First-principles data

We ran non-SCC DFTB (tight binding) on SiO2 (P6422) (under biaxial strain of +4.5% in the (0001) plane) and found that its lowest optical phonon frequency at Γ (imaginary shown as negative) is 66.31 1/cm.
When BiSbSe3 (R3m) is calculated with MACE-MPA-0 (machine-learned potential) (remark: doubtful: it relaxed to a cell whose proportions differ from the given one's by over 8%), the lowest optical phonon frequency at Γ (imaginary shown as negative) is -90.94 1/cm.
We ran r²SCAN on Hg3S2Se (P3m1) and found that its lowest optical phonon frequency at Γ (imaginary shown as negative) is 15.64 1/cm.
We ran GFN1-xTB (tight binding) on ordered InP0.5As0.5 (P-4m2) and found that its lowest optical phonon frequency at Γ (imaginary shown as negative) is 33.36 1/cm.